## MFM capacitor at V = 0 (film: Pca21 Hf$_{0.5}$Zr$_{0.5}$O$_2$ (001), both electrodes: W (110)), 8 cation planes thick, ordered alloy, bcc W strained to fit the film, abrupt single-domain model, polarization counted from cubic fluorite, with Mg in place of all the outermost cations and 1 O removed for each outermost cation at its top interface, at the top electrode
RPBE on r2SCAN+rVV10 geometries results
remark: the same calculation in r2SCAN+rVV10 missed its lab check; includes any change in the interface's bonding
change in the interfacial barrier E$_C$ − E$_F$ on ferroelectric switching (P away from minus toward the electrode): 0.29 eV

## a shorted capacitor of polar (Pca21) Hf0.5Zr0.5O2 (001) between Mo(110) electrodes, 8 cation planes thick, ordered alloy, bcc Mo strained to fit the film, abrupt single-domain model, polarization counted from cubic fluorite, with W in place of the metal of the electrode's first plane at its top interface, at the bottom electrode
r2SCAN+rVV10 results
remark: this method missed its lab check; includes any change in the interface's bonding
change in the interfacial barrier E$_C$ − E$_F$ on ferroelectric switching (P away from minus toward the electrode): -0.02 eV
λ$_{eff}$: -0.001 Å